First-principles data

Calculations on a neutral S vacancy (next to 3 Mn) in Mn2SnS6 in C2/m (27-atom cell) with r2SCAN+rVV10 yield an average outward displacement of the defect's nearest neighbors of 0.152 Å and a max. displacement of host atoms of 0.172 Å.